Ti on the Al site paired with Si on the Al site in w-AlN (charge 0, C1 symmetry, atom: the defect's Si, with 4 N as neighbours) was studied in r2SCAN, where its maximum eigenvalue of the atom's 3×3 on-site Hessian block (all other atoms frozen) equals 36.3 eV/Å², its self-force constant along the middle principal axis with the rest of the lattice frozen equals 30.1 eV/Å² and its smallest eigenvalue of the on-site force-constant matrix with all other atoms held fixed equals 28.5 eV/Å².